## Pd3Au3Cu3InSn2 (space group P-1)
PET-MAD-S 1.6 (machine-learned potential) results
bulk modulus B0: 120 GPa

## TlAgGeBr6 (space group P312)
HSE06 results
bulk modulus B0: 14 GPa

## Cd6SnS3Te4 (space group Imm2)
PET-MAD-S 1.6 (machine-learned potential) results
bulk modulus B0: 37 GPa

## CsCoS2 (space group Immm)
PBEsol results
bulk modulus B0: 23 GPa

## SnCuPdZn (space group I-4m2)
PBEsol results
bulk modulus B0: 129 GPa

## Sr2AuAs (space group R3m)
PBEsol results
bulk modulus B0: 32 GPa

## InGeSbTe3 (space group P3m1)
SevenNet-0 (machine-learned potential) results
bulk modulus B0: 31 GPa

## Pt2Pd4Ge3 (space group Amm2)
PBEsol results
bulk modulus B0: 192 GPa

## ZrGe (space group Cmcm)
PBEsol results
bulk modulus B0: 135 GPa

## HgZn7S6Se2 (space group P3m1)
PET-OMAD-S (machine-learned potential) results
bulk modulus B0: 70 GPa

## SnHf2STeSe4 (space group P1)
r2SCAN+D3(BJ) results
remark: doubtful: it relaxed to a cell whose proportions differ from the given one's by over 8%
bulk modulus B0: 29 GPa

## Ga3CuAgLa (space group P-6m2)
PET-MAD-S 1.6 (machine-learned potential) results
bulk modulus B0: 69 GPa